{"compound": "Si vacancy near the interface of SiO2 on the (0001) and (000-1) faces of 4H-SiC", "system": "in 4H-SiC, 3.8 Å from C-face SiO2/4H-SiC(000-1) interface 2, site coordinated by 4 C", "method": "hybrid DFT (HSE06)", "remark": "one site in one model; the defect moves or rebonds away from this site; this method missed its lab check", "isotropic C-13 hyperfine coupling of the atom with the most spin (charge state 0) [MHz]": 62.3}